Simulation summary

Task: estimate the r²SCAN+rVV10 result for aluminum hafnium sulfide (Al2HfS5) (#141).
Answer: crystal density 4.06 g/cc, energy relative to competing phases 28 meV atom⁻¹ and cohesive energy of the solid 5.13 eV atom⁻¹

Q: What does DFT (r2SCAN) give for τ-Co20Al3B6?
A: The crystal density is 7.83 g/cc, the energy relative to competing phases is 34 meV atom⁻¹, the cohesive energy of the solid is 5.11 eV atom⁻¹ and the N(E_F) is 0.86 per eV per atom.

Task: estimate the r²SCAN+U result for iron vanadate (FeVO4) (#63).
Answer: crystal density 3.96 g/cc
In the lab, FeVO4 (phase not stated) shows a density of 3.65 g/cm³ (crystalline phase).

Task: estimate the r²SCAN+rVV10 result for BiNbSe4 (P3).
Answer: crystal density 6.46 g/cc, energy relative to competing phases 39 meV atom⁻¹, cohesive energy of the solid 4.02 eV atom⁻¹ and N(E_F) 0.22 per eV per atom

Q: What does DFT (r2SCAN) give for Sr2YPSe6 (#4)?
A: The crystal density is 4.27 g/cc, the energy relative to competing phases is 108 meV atom⁻¹ and the cohesive energy of the solid is 4.12 eV atom⁻¹.

Q: What does DFT (r2SCAN) give for silica (SiO2) (#12)?
A: The crystal density is 4.08 g/cc, the energy relative to competing phases is 195 meV atom⁻¹ and the cohesive energy of the solid is 6.28 eV atom⁻¹.
Experiment gives SiO2 (amorphous, fused quartz glass) a density of 2.2 g/cm³ (293 K). Experiment gives SiO2 (phase not stated) a cohesive energy of 433 kcal/mol.

Q: What does DFT (r2SCAN) give for Pt3HgCd2 intermetallic (#63) (spin-restricted)?
A: The crystal density is 15.98 g/cc, the cohesive energy of the solid is 3.52 eV atom⁻¹ and the N(E_F) is 0.343 per eV per atom.

Q: What does DFT (r2SCAN) give for beryllium phosphide (Be3P2) (#194)?
A: The crystal density is 2.16 g/cc, the energy relative to competing phases is 92 meV atom⁻¹ and the cohesive energy of the solid is 3.87 eV atom⁻¹.
Measurements on Be3P2 (cubic, anti-Mn2O3 type, Ia-3) find a density of 2.25 g/cm³ (298 K).

Q: What does r²SCAN+rVV10 give for bismuth diselenide (BiSe2) (#11) (spin-restricted)?
A: The crystal density is 7.83 g/cc, the cohesive energy of the solid is 2.90 eV atom⁻¹ and the N(E_F) is 0.16 per eV per atom.

Q: What does r²SCAN+rVV10 give for Bi3SbTe6 (#166)?
A: The crystal density is 7.29 g/cc, the energy relative to competing phases is -2 meV atom⁻¹ and the cohesive energy of the solid is 2.78 eV atom⁻¹.

Task: estimate the DFT (r2SCAN) result for lanthanum magnesium gallium oxide (LaMg2GaO5) (#2).
Answer: crystal density 5.24 g/cc, energy relative to competing phases 59 meV atom⁻¹ and cohesive energy of the solid 5.62 eV atom⁻¹

Q: What does DFT (r2SCAN) give for scandium monoboride (ScB) (#62)?
A: The crystal density is 3.43 g/cc, the energy relative to competing phases is 105 meV atom⁻¹, the cohesive energy of the solid is 5.68 eV atom⁻¹ and the N(E_F) is 0.35 per eV per atom.

Task: estimate the r²SCAN+rVV10 result for Sb2SiS5 (P21212).
Answer: crystal density 3.40 g/cc and cohesive energy of the solid 3.68 eV atom⁻¹

Task: estimate the DFT (r2SCAN) result for strontium scandium oxide (SrScO) (#2).
Answer: crystal density 3.07 g/cc, energy relative to competing phases 53 meV atom⁻¹, cohesive energy of the solid 4.98 eV atom⁻¹ and N(E_F) 0.29 per eV per atom

Q: What does r²SCAN+rVV10 give for Ag2ZnSnS3 (Cm)?
A: The crystal density is 5.61 g/cc, the energy relative to competing phases is 68 meV atom⁻¹ and the cohesive energy of the solid is 3.39 eV atom⁻¹.

Q: What does DFT (r2SCAN) give for niobium germanide (Nb4Ge3) (#220)?
A: The crystal density is 8.16 g/cc, the energy relative to competing phases is 99 meV atom⁻¹, the cohesive energy of the solid is 5.75 eV atom⁻¹ and the N(E_F) is 0.83 per eV per atom.

Task: estimate the DFT (r2SCAN) result for zinc nitride (Zn3N2) (#137) (spin-restricted).
Answer: crystal density 6.40 g/cc and cohesive energy of the solid 2.83 eV atom⁻¹
In experiments on Zn3N2 (cubic, Ia-3), the density is 6.22 g/cm³ (298 K).

Q: What does DFT (r2SCAN) give for strontium indium tungsten telluride (SrIn2WTe6) (#2)?
A: The crystal density is 5.91 g/cc, the energy relative to competing phases is 52 meV atom⁻¹, the cohesive energy of the solid is 3.45 eV atom⁻¹ and the N(E_F) is 0.02 per eV per atom.

Task: estimate the DFT (r2SCAN) result for indium tin oxide (In3SnO6) (#148).
Answer: crystal density 6.88 g/cc, energy relative to competing phases 107 meV atom⁻¹, cohesive energy of the solid 4.45 eV atom⁻¹ and N(E_F) 0.09 per eV per atom

Q: What does DFT (r2SCAN) give for MgReN3 (Aem2)?
A: The crystal density is 4.78 g/cc and the cohesive energy of the solid is 5.08 eV atom⁻¹.

Q: What does DFT (r2SCAN) give for CaTiVCoCu (#63)?
A: The crystal density is 4.45 g/cc, the energy relative to competing phases is 161 meV atom⁻¹, the cohesive energy of the solid is 4.06 eV atom⁻¹ and the N(E_F) is 0.71 per eV per atom.

Task: estimate the r²SCAN+U result for lithium nickel manganese oxide (Li2Ni5MnO8) (#91).
Answer: crystal density 5.72 g/cc and energy relative to competing phases 32 meV atom⁻¹

Q: What does r²SCAN+rVV10 give for bismuth nickel sulfide (Bi2Ni2S5) (#143)?
A: The crystal density is 6.08 g/cc, the energy relative to competing phases is 61 meV atom⁻¹, the cohesive energy of the solid is 3.78 eV atom⁻¹ and the N(E_F) is 0.09 per eV per atom.

Q: What does DFT (r2SCAN) give for Ba3MgMn6Cu2As6Te2 (P3m1)?
A: The crystal density is 5.48 g/cc, the energy relative to competing phases is 133 meV atom⁻¹ and the cohesive energy of the solid is 3.61 eV atom⁻¹.

Q: What does DFT (r2SCAN) give for Ca2Ag2SiO5 (#2)?
A: The crystal density is 4.31 g/cc, the energy relative to competing phases is 164 meV atom⁻¹ and the cohesive energy of the solid is 5.09 eV atom⁻¹.

Task: estimate the DFT (r2SCAN) result for TaPt (Pmma).
Answer: crystal density 19.24 g/cc, energy relative to competing phases 22 meV atom⁻¹, cohesive energy of the solid 7.49 eV atom⁻¹ and N(E_F) 0.46 per eV per atom

Task: estimate the DFT (r2SCAN) result for Mo3Mn2Ru4Zn2Al (I4/mmm).
Answer: crystal density 9.50 g/cc, energy relative to competing phases 108 meV atom⁻¹, cohesive energy of the solid 4.71 eV atom⁻¹ and N(E_F) 0.48 per eV per atom

Task: estimate the DFT (r2SCAN) result for platinum tin oxide (PtSnO4) (#26).
Answer: crystal density 8.52 g/cc, energy relative to competing phases 67 meV atom⁻¹ and cohesive energy of the solid 4.56 eV atom⁻¹

Task: estimate the DFT (r2SCAN) result for rhenium beryllium boride (Re3Be4B4) (#139).
Answer: crystal density 11.11 g/cc, energy relative to competing phases 323 meV atom⁻¹, cohesive energy of the solid 5.76 eV atom⁻¹ and N(E_F) 0.38 per eV per atom

Q: What does r²SCAN+U give for chromium titanium oxide (CrTiO3) (#161)?
A: The crystal density is 4.80 g/cc and the energy relative to competing phases is 28 meV atom⁻¹.

Task: estimate the DFT (r2SCAN) result for BaPF (#11).
Answer: crystal density 4.16 g/cc, energy relative to competing phases 105 meV atom⁻¹ and cohesive energy of the solid 4.59 eV atom⁻¹

Task: estimate the r²SCAN+rVV10 result for zinc titanium telluride (Zn2TiTe4) (#143) (spin-restricted).
Answer: crystal density 5.31 g/cc, cohesive energy of the solid 3.17 eV atom⁻¹ and N(E_F) 0.209 per eV per atom